{"formula": "AgGeF6", "sg": "P-1", "xc": "r2SCAN+rVV10", "net spin moment [μ_B/atom]": 0.00}
{"formula": "Pb2O3(20-1) surface", "sg": "P2_1/c, monoclinic", "xc": "r²SCAN", "surface energy σ [J/m²]": 0.51}
{"formula": "hollandite RbCr4O8", "xc": "r2SCAN+DMFT on the frontier bands at 600 K, paramagnetic", "E_g (paramagnetic, frontier-band DMFT) [eV]": 0.0, "lasting local magnetic moment from dynamical mean-field theory for the frontier bands [μ_B]": 2.2}
{"formula": "SrCu6As4", "sg": "I4/mmm, tetragonal", "xc": "r²SCAN", "enthalpy of formation [eV atom⁻¹]": -0.26}